manganese gallium oxide (MnGa2O4) (Fd-3m, #227)
functional: r2SCAN+U shifted to the HSE06 gap
refractive index at long wavelengths: 1.91
electronic permittivity: 3.64
refractive index at 589 nm: 1.94
Abbe number: 33
onset of direct absorption at 1 per μm: 3.26 eV
computed onset above band gap: 0.06 eV

Cs2AuVS4 (Fddd)
functional: r2SCAN+rVV10 shifted to the HSE06 gap
refractive index at long wavelengths: 2.34
electronic permittivity: 5.49
refractive index at 589 nm: 2.88
birefringence at long wavelengths: 0.220
birefringence at 589 nm: 0.517
onset of direct absorption at 1 per μm: 2.09 eV